Simulation summary

When the reaction MoH2Cp2(g) + 6 O3(g) → Mo(s) + 8 CO2(g) + 2 CO(g) + 6 H2(g) is calculated with optB88-vdW//rev-vdW-DF2 (remark: this method missed its lab check, putting depositions too far uphill), the electronic reaction energy is -42.65 eV, the reaction free energy with each gas at 1 bar (200 °C) is -49.04 eV, the reaction free energy with each gas at 1 bar (300 °C) is -50.22 eV and the reaction free energy with each gas at 1 bar (400 °C) is -51.41 eV.
When the reaction Ru(PhEt)(chd)(g) + 5 CH3CH2OH(g) → Ru(s) + 5 CH3CHO(g) + 7 C2H4(g) (PhEt: ethylbenzene, chd: 1,3-cyclohexadiene) is calculated with rev-vdW-DF2 (remark: this method missed its lab check, putting depositions too far uphill), the electronic reaction energy is 6.04 eV, the reaction free energy with each gas at 1 bar (200 °C) is 0.12 eV, the reaction free energy with each gas at 1 bar (300 °C) is -0.94 eV and the reaction free energy with each gas at 1 bar (400 °C) is -1.99 eV.
When the reaction Rh(cod)Cp(g) + 1/2 CH3OH(g) → Rh(s) + cod(g) + CpH(g) + 1/2 HCHO(g) (cod: 1,5-cyclooctadiene) is calculated with rev-vdW-DF2 (remark: this method missed its lab check, putting depositions too far uphill), the electronic reaction energy is 0.84 eV, the reaction free energy with each gas at 1 bar (200 °C) is -0.14 eV, the reaction free energy with each gas at 1 bar (300 °C) is -0.33 eV and the reaction free energy with each gas at 1 bar (400 °C) is -0.52 eV.
When the reaction IrH(CO)4(g) → Ir(s) + 4 CO(g) + 1/2 H2(g) is calculated with optB88-vdW//rev-vdW-DF2 (remark: this method missed its lab check, putting depositions too far uphill), the electronic reaction energy is 2.49 eV, the reaction free energy with each gas at 1 bar (200 °C) is 0.02 eV, the reaction free energy with each gas at 1 bar (300 °C) is -0.45 eV and the reaction free energy with each gas at 1 bar (400 °C) is -0.91 eV.